Calculated properties

DFT (r2SCAN) run on hexagonal Pt3B (P6_322, #182), substitutional Al impurity at the B site, 1 in 6 (remark: doubtful) finished: ΔE_sub = 0.99 eV
r2SCAN+D4 run on monoclinic Zn2Cu7Ca3 (C2/m, #12), neutral Cu vacancy defect (7-fold site), 36-atom cell finished: average DOS within approximately ±0.4 eV of the Fermi level = 0.443 states/eV per atom
DD-PBE0 run on Mg3BN3 (P63/m), neutral B-on-N antisite, 28-atom cell finished: calculated largest energy gap near the Fermi level = 1.659 eV, calculated ε(lowest unoccupied) − ε(highest occupied) = 1.659 eV, net spin magnetization integrated over the cell = 2 μB, maximum site-projected spin moment = 0.534 μB
DFT (r2SCAN) run on tetragonal Ga2Rh2Y (P4/nmm, #129), (100)-oriented surface, 8.4 Å film finished: mean NN distance = 2.547 Å, height difference between the highest and lowest nuclei in the film = 7.240 Å, shortest interatomic distance d_min = 2.407 Å
DFT (r2SCAN) run on tetragonal FeNb4P (P4/mcc, #124) finished: average DOS within approximately ±0.4 eV of the Fermi level = 0.883 states/eV per atom
PET-OMAD-S (machine-learned potential) run on trigonal Cu2YCaGe2 (P-3m1, #164) (remark: without LO-TO splitting) finished: highest Γ-point phonon frequency = 231 cm⁻¹
HSEsol run on cinnabar CdTe (P3121) finished: calculated largest energy gap near the Fermi level = 0.909 eV, calculated ε(lowest unoccupied) − ε(highest occupied) = 0.909 eV; vs experiment: CdTe (phase not stated): band gap 1.5 eV (rounded value)
DFT (LDA) run on hafnium digermanide (HfGe2), (100)-oriented film, about 8 Å thick, with Pb for the outermost Ge finished: average DOS within approximately ±0.2 eV of the Fermi level = 0.591 states/eV per atom